formula  space group  case  method  remark  result
Si(001)-2×1 surface without adsorbates  -  band of the wag of H bonded to two Si (mixed with the rock of SiH2 bonded to Ge and Si; wag of SiH2 bonded to Si; one mode per cell) at the reacting site after the step Si2H6(g) → Si2H5* + H* (at the two atoms of one dimer (bare Si and bare Ge)), 2.4 nm² cell  PBEsol  the product may have lower forms  harmonic wavenumber 448 cm-1
α-cristobalite SiO2(101) with 4.9 single silanols per nm²  -  band of the O-H stretch of hydrogen-bonded OH bonded to Si (the higher in wavenumber of 2 such; one mode per cell) at the reacting site after the step O-H* + Hf(OMe)4 → O-Hf(OMe)3* + MeOH, 1.6 nm² cell  PBEsol  such values missed their lab check in r2SCAN+rVV10; the product may have lower forms  harmonic wavenumber 3209 cm-1
beta-Si₃N₄  P6₃/m, No. 176  H interstitial defect (Hᵢ), charge -1, Cs symmetry, local vibrational mode: the 2nd highest of 3  PBEsol at r2SCAN's lattice  -  harmonic wavenumber 1717 cm-1
monoclinic HfO2  P21/c  C on O's site next to Si on Hf's site, charge +4, at a 3-fold site of O, C1 symmetry, local vibrational mode: the highest of 3, mainly a stretch of O-C  r2SCAN  its lab check passed, but had no case like this  harmonic wavenumber 1519 cm-1; harmonic wavenumber (¹³C in place of ¹²C at the defect's C) 1482 cm-1; harmonic wavenumber (¹⁸O in place of ¹⁶O at an O 1.26 Å from the defect's C) 1489 cm-1